{"formula": "hexagonal tantalum mononitride (TaN)", "sg": "P6̄2m, no. 189", "case": "Cd diffusion by exchange with a vacancy, substituting for Ta, as a complex with a vacant Ta site", "xc": "RPBE on r2SCAN geometries", "remark": "the same calculation in r2SCAN missed its lab check; may not be converged with the cell's size", "extrinsic diffusion activation energy (fixed vacancy concentration) [eV]": 4.23}